1. Ge3SSeSnTe2 (Pm): HSE06 hybrid DFT (remark: doubtful: it includes the strain energy of another functional's geometry) mixing energy relative to SnGe$_{3}$Se$_{2}$Te$_{2}$ and SnGe$_{3}$S$_{2}$Te$_{2}$ in the R3m structure 5.761 meV atom⁻¹
2. monoclinic Sn$_{2}$Ge$_{6}$SeS$_{3}$Te$_{4}$ (Pm, No. 6): r2SCAN meta-GGA (remark: doubtful: it includes the strain energy of another functional's geometry) mixing energy relative to SnGe$_{3}$Se$_{2}$Te$_{2}$ and SnGe$_{3}$S$_{2}$Te$_{2}$ in the R3m structure 14.38 meV atom⁻¹